Computed values

SOGGA run on AuCuGa₄ (P4/mmm) finished: density of electronic states g(E) within roughly 0.2 eV on either side of the Fermi level = 0.291 states/eV per atom
r2SCAN+D3(BJ)-ATM run on VMoP₂ (Imm2) finished: formation enthalpy = -0.83 eV per atom
HSE12s run on B2 FeSi, -1% biaxial strain in the (110) plane (remark: doubtful: the average over energy may be far from the value at the Fermi level itself, and can even change the other way) finished: density of electronic states g(E) within roughly 0.2 eV on either side of the Fermi level = 0.046 states/eV per atom
rVV10 run on TaS₂H (R3m) finished: K_0 = 60 GPa
optB88-vdW run on In₃AlPNSb₂ (Pm) (remark: doubtful: it includes the strain energy of another functional's geometry) finished: excess enthalpy over a mechanical mixture of Pm In₃AlP₂Sb₂ and Pm In₃AlN₂Sb₂ = 71.48 meV/atom
DFT (PBEsol) run on MgCd₃O₄ (P-43m) finished: wavenumber of the lowest-lying optical phonon at the Brillouin zone centre (negative if imaginary) = 76.37 cm-1
MACE-MPA-0 (machine-learned potential) run on MgLaPt (P4/nmm) finished: atomic volume = 23.6 Å3/atom
SevenNet-0+D3(BJ) (machine-learned potential) run on ZnN₂F₂ (C2/m) finished: atomic volume = 13.8 Å3/atom